- dicobalt boride [I4/mcm]: DFT-PBEsol magnetic moment 0.61 μB per atom; vs expt.: saturation moment per atom 0.507 μB (printed per 3d atom)
- NiSO4·H2O [C2/c]: MS2 (remark: in its own antiferromagnetic order) magnetic moment 0.00 μB per atom
- monoclinic violet tungsten oxide: r²SCANh magnetic moment 0.01 μB per atom
- B2 HfRu [Pm3̄m]: BLYP magnetic moment 0.00 μB per atom
- hexagonal tantalum disilicide: revPBE magnetic moment 0.00 μB per atom
- URu2Si2 [I4/mmm]: revPBE+D3 (remark: in its own antiferromagnetic order) magnetic moment 0.00 μB per atom
- Nb3Ir [Pm-3n]: SCAN magnetic moment 0.00 μB per atom
- manganese boride (Mn₃B₄) [Immm]: DFT-PBE magnetic moment 0.30 μB per atom
- Cr5B3 [I4/mcm]: vdW-DF-cx magnetic moment 0.00 μB per atom
- pyrite-type nickel diselenide: LAK (remark: in its own antiferromagnetic order) magnetic moment 0.00 μB per atom
- ThMn12-type titanium beryllide: r²SCAN+D4 magnetic moment 0.00 μB per atom
- barium manganite [P6₃mc]: r²SCAN+U (remark: in its own antiferromagnetic order) magnetic moment 0.00 μB per atom